crystal  symmetry  theory  result
Y2Mo2C3  C2/m  r2SCAN, at 300 K with vibrations  r2SCAN volume at 300 K including vibrational effects 14.96 Å³/atom
ZrCoGe2  Cmcm  r2SCAN+rVV10  average volume per atom 15.8 Å³/atom